Computed values

At the r²SCAN+U level, Ni16CoSi7O32 (Cm) shows a volume of 10 A^3/atom.

At the r²SCAN+rVV10 level, IrPSe (P213) shows a mass per unit volume of 10.21 g/cm^3, a formation energy ΔEcp relative to the most competing phases of 17 meV/atom and an atomization energy per atom of 5.36 eV per atom. Measurements on it find a density of 10.3 g/cm³ (pyrite type, 298 K, ordered, X-ray density).